First-principles data

At the optB88-vdW level, the point defect Ga(Cu) in Ti2Pt2NiCuAl2 [P-4m2, No. 115] (1 in 4) shows a density of states within about 0.4 eV of the Fermi energy of 0.592 states/eV per atom. At the HSE06 hybrid DFT level, the (010) CrPd2Au6 surface [C2/m, No. 12] (6.0 Å film) (remark: not the ground state) shows an E_vac − E_F of 4.89 eV.